Calculations on a slab model of the orthorhombic Pca21 HfO$_{2}$ (011) surface (free-standing, 4 cation layers) (uncapped clean surfaces, c-axis polar) with r²SCAN+rVV10 (remark: not checked against measurements; it may have no barrier to the lower form; only metastable) yield a mean bond length of O bound to 2 cations (at the polarization's negative face) of 2.00 Å, a mean Bader charge of O bound to 2 cations (at the polarization's negative face) of -1.25 e, a mean bond length of O bound to 3 cations (at the polarization's negative face) of 2.13 Å and a mean Bader charge of O bound to 3 cations (at the polarization's negative face) of -1.32 e.